| compound | symmetry | system | functional | remark | result | experiment |
|---|---|---|---|---|---|---|
| InGa3Al2N6 | Cm | - | PET-OMat-S+D3(BJ) (machine-learned potential) | - | enthalpy of formation -0.79 eV atom⁻¹ | - |
| rhombohedral In$_2$AlGaO$_6$ | R3 | - | MS2 | doubtful: it includes the strain energy of another functional's geometry | E$_{mix}$ (ref. InGaO$_3$ and InAlO$_3$, both R32) -1.508 meV atom⁻¹ | - |
| rhombohedral Li$_2$TaNbO$_6$ | R3 | Mo substituting for Ta (Mo$_\text{Ta}$), substituted fraction x = 1/4 | PBEsol | - | substitution energy 3.81 eV | - |
| tetragonal Si$_3$CGe$_2$ | I-4m2 | (100) surface plane, 3.6 Å thick film | LDA | doubtful: it includes the strain energy of another functional's geometry | surface energy 1.01 J/m² | - |
| rock-salt LiCl | Fm-3m | (110) surface, 9.0 Å film | HSE06@PBE | - | conduction band minimum below the vacuum level 1.32 eV | - |
| orthorhombic manganese monophosphide | Pnma | (001) surface plane, 11.7 Å thick film | r2SCAN | doubtful: it includes the strain energy of another functional's geometry | surface energy 1.65 J/m² | - |
| trigonal NiFePdCo | P31m | - | PBEsol | - | electronic DOS in a window of about ±0.4 eV centered on the Fermi energy 1.036 states/eV per atom; electron spin polarization in an energy window around E$_F$ -65.14 %; maximum site-projected spin moment 2.886 μ_B | - |
| rhombohedral ordered AlP$_{0.2}$As$_{0.8}$ | R3m | - | MS2 | - | hole effective mass (harmonic mean over directions) 0.309 m_e | - |
| rock-salt lead monotelluride | Fm-3m | (110) surface plane, 9.1 Å thick film | HSE03 | - | conduction band minimum below the vacuum level 3.75 eV | PbTe (cubic, Fm-3m): electron affinity 4.6 eV (298 K) |
| tetragonal SnSi$_2$ | I4$_1$/amd | (101) surface plane, 4.0 Å slab, dangling bonds saturated with H | PBE0 | - | E$_{vac}$ − E$_{VBM}$ 5.47 eV | - |
| triclinic Ag$_4$Ga$_4$S$_6$TeSe | P1 | - | PBE | - | V/N 23.6 Å3/atom | - |
| triclinic SnGeSi$_2$O$_8$ | P1 | - | r2SCAN | - | conduction-band effective mass 0.67 m_e | - |